Calculated properties

TiSiO4 in Cmmm, (010) surface, 9.5 Å film | GGA-PBEsol | surface energy per unit area: 1.27 J m⁻²
Al1 Cr3 Ga1 Mn1 in No. 99, (1 1 0)-oriented surface, film thickness 4.1 Å | GGA-PBEsol | electron work function: 4.92 eV
zinc-blende SiGe | PBEsol0 (remark: doubtful: the step to a band edge, which was taken from another method's bands, may not hold here) | theoretical band gap: 1.72 eV; vs measured: Si0.5Ge0.5 (alloy, amorphous): optical gap = 1.43 eV (film, hydrogenated a-Si,Ge:H, about 50 at.% Ge, magnetron sputtered, Tauc plot)
Al1 Co1 Mn2 in No. 216, Al_Co^0 center, 32-site supercell, all Δμ = 0 relative to the elemental phases | GGA-PBEsol (remark: doubtful) | formation energy E_f: 0.74 eV
fluorite-type CoSi2 in No. 225, (1 1 1)-oriented surface, film thickness 6.2 Å | GGA-PBE | electron work function: 5.17 eV; vs measured: CoSi2 (Fm-3m): work function = 4.4 eV (approximate mid-value of reported values)
Pb1 Se2 Sn1, two-dimensional crystal | MACE-MPA-0 (machine-learned potential) | mixing enthalpy ΔH_mix with respect to SnSe and PbSe in the same 2D structure: -3.349 meV/atom
Na4Li2MnBrCl7 in Pmm2, close pair | HSEsol | theoretical largest energy gap near the Fermi level: 5.006 eV | theoretical gap between the highest occupied and lowest unoccupied levels: 5.006 eV | total spin moment ms of the cell: 10 Bohr magnetons | maximum local spin moment: 4.500 Bohr magnetons
Cd1 Mg2 S6 Zn3 in No. 156, V_Zn^0 center (site 3 of 3), 36-site supercell, all Δμ = 0 relative to the elemental phases | LDA | formation energy E_f: 4.27 eV